compound	symmetry	functional	remark	relative energy taking the P4/mmm atomic ordering with 17% unlike-species pairs as zero [meV per atom]
Nb$_3$Hf$_5$C$_8$	P4mm, #99	r²SCAN	doubtful: it includes the strain energy of another functional's geometry	-4.980